Computed values

| Crystal | System | Theory | Remark | Result |
|---|---|---|---|---|
| interstitial Cu in a-SiOₓ with stoichiometry parameter x = 1.5 | q = 0 e, averaged over the simulation cells | r2SCAN | the glass is a bond-switching model | total spin magnetic moment at the initial NEB endpoint 1 Bohr magnetons; d_min(Cu–X), X = any atom, migration initial state 2.10 Å; glass strain energy at the initial minimum of the migration path 0.89 eV |
| one Ag atom on free-standing monolayer 1H-MoS2 with two neighbouring S vacancies in the upper face | - | r2SCAN+rVV10 | not checked against measurements | through-layer migration barrier for an atom landing on the upper face, relative to its landing site 5.29 eV; out-of-plane diffusion barrier across the sheet from the bottom side, from the landing site 3.97 eV |